Calculated properties

| Crystal | Case | Method | sum of the net atomic Bader charges over the adsorbate [e] | Adsorption-induced change in vacuum level, ΔE$_{vac}$ [eV] |
|---|---|---|---|---|
| H2S adsorbed on hydroxylated rutile SnO2(110), with 4.7 terminal OH and 4.7 bridging OH per nm² | coverage 0.78 per nm², intact | r2SCAN+rVV10 | 0.02 | 0.22 |